DFT results

CaAc₂O₃Te (C2/m) was studied in r2SCAN (remark: or more), where its hole mass in the heaviest direction equals 50 mₑ. NaSH (R3m) was studied in r²SCAN+rVV10, where its hole mass in the heaviest direction equals 2.20 mₑ, its holes' distance to the next band at their edge equals 0.00 eV, its least vertical distance from the electrons' band to the next, near its edge equals 3.58 eV, its holes' least distance to the next band, among the states near their edge equals 0.00 eV, its distance from the electrons' edge to the other spin's equals 0.00 eV and its distance from the holes' edge to the other spin's equals 0.00 eV. the Lu-Cr-Ga-Al compound Lu₂Cr₄GaAl (R3̄m) was studied in r²SCAN+rVV10, where its hole mass in the heaviest direction equals 0.77 mₑ, its holes' distance to the next band at their edge equals 0.00 eV, its electrons' least distance to the next band, among the states near their edge equals 0.27 eV and its holes' least distance to the next band, among the states near their edge equals 0.00 eV. K₂ZrO₃ (potassium zirconate) (C2/m) was studied in r2SCAN, where its hole mass in the heaviest direction equals 4.47 mₑ, its holes' distance to the next band at their edge equals 0.25 eV, its electrons' least distance to the next band, among the states near their edge equals 0.39 eV and its holes' least distance to the next band, among the states near their edge equals 0.15 eV. Within r2SCAN, Bi₁₂TiO₂₀ (bismuth titanium oxide) (I23) is found to have a hole mass in the heaviest direction of 1.37 mₑ, a holes' distance to the next band at their edge of 0.00 eV, an electrons' least distance to the next band, among the states near their edge of 0.00 eV, a holes' least distance to the next band, among the states near their edge of 0.00 eV, a distance from the electrons' edge to the other spin's of 0.00 eV and a distance from the holes' edge to the other spin's of 0.00 eV. TlIn₃Br₄ (thallium indium bromide) (Amm2) was studied in r2SCAN, where its hole mass in the heaviest direction equals 1.19 mₑ, its holes' distance to the next band at their edge equals 1.10 eV, its electrons' least distance to the next band, among the states near their edge equals 0.74 eV, its holes' least distance to the next band, among the states near their edge equals 0.93 eV, its distance from the electrons' edge to the other spin's equals 0.00 eV and its distance from the holes' edge to the other spin's equals 0.00 eV. Within r²SCAN+rVV10, RaCd2As2 (I4/mmm) is found to have a hole mass in the heaviest direction of 1.18 mₑ, a holes' distance to the next band at their edge of 0.43 eV, an electrons' least distance to the next band, among the states near their edge of 0.32 eV, a holes' least distance to the next band, among the states near their edge of 0.36 eV, a mean mass of the heavier carrier of 0.28 mₑ and a contrast between the electrons' and the holes' directions of 50.1. Within r²SCAN+rVV10, ICl₃ (iodine trichloride) (P1̄) is found to have a hole mass in the heaviest direction of 4.54 mₑ, a holes' distance to the next band at their edge of 0.60 eV, an electrons' least distance to the next band, among the states near their edge of 0.31 eV, a holes' least distance to the next band, among the states near their edge of 0.40 eV, a distance from the electrons' edge to the other spin's of 0.00 eV and a distance from the holes' edge to the other spin's of 0.00 eV.